First-principles data

O-site F dopant in a-InGaZnO4 (3 K/ps quench), Fermi level at the conduction band minimum, against ½F2 and ½O2 by r2SCAN (remark: a learned potential made the glass; not checked against measurements; some sites trap no further electrons) -> site-to-site standard deviation of the formation energy in charge state +1 0.42 eV